Calculated properties

gas-phase reaction Mg(OtBu)2 + NH3 → Mg(NH2)(OtBu) + tBuOH by transition-state theory on CCSD(T)//PBE0-D3(BJ) (remark: not checked against measurements; the saddle lies below the separated products; the reactants first form a complex; the barrier from the reactants' complex may be much higher) → base-10 logarithm of the per-molecule reaction rate in s⁻¹ at 200 °C and p(co-reactant) = 100 Pa 2.4, base-10 logarithm of the per-molecule reaction rate in s⁻¹ at 300 °C and p(co-reactant) = 100 Pa 3.6, base-10 logarithm of the per-molecule reaction rate in s⁻¹ at 400 °C and p(co-reactant) = 100 Pa 4.6